| formula | space group | system | method | result |
|---|---|---|---|---|
| AlGa5N4As2 | No. 8 | - | DFT-r2SCAN | density 5.601 g cm⁻³; mean distance to the closest neighbouring atom 2.032 Å; a 14.65 Å; unit-cell edge length b 3.433 Å; unit cell dimension c 7.031 Å; angle between the a and c axes of the conventional cell 102.9 deg |
| TiNbRu3Al3 | Pmm2 | - | DFT-r2SCAN | enthalpy of formation -0.45 eV atom⁻¹ |
| Co3Sr2O5 | No. 65 | - | PET-OMat-S (machine-learned potential) | mean atomic volume 14.0 Å³ per atom |
| Y6N5F | No. 12 | +1% biaxial strain in the (001) plane | DFT-r2SCAN | largest N–ligand distance in the first coordination shell 2.496 Å; ε_zz (z normal to the (001) plane) -0.545 % |